TiRu(110) [Pm-3m]/Bi2Se3O10(100) [C2/c]; r2SCAN+rVV10 (remark: this method failed a lab check: work of separation); work of separation 4.24 J m-2
P63/mmc Ti2AlN(0001) on Cmce KO(110), fit 2; r2SCAN+rVV10 with HSE06 band edges (remark: this method failed a lab check: a barrier's change between two metals on one substrate); φBn 1.96 eV; φBp 2.27 eV
HfW2(111) [Fd-3m]/La2O2S(0001) [P-3m1]; r2SCAN+rVV10 with HSE06 band edges (remark: this method failed a lab check: a barrier's change between two metals on one substrate); φBn 0.806 eV; φBp 3.28 eV
NaH(100) [Fm-3m]/PbTiO3(100) [Pm-3m]; r2SCAN+rVV10; work of separation 0.970 J m-2; minimum atom–atom distance between film and substrate 2.04 Å; interface dipole potential -2.23 eV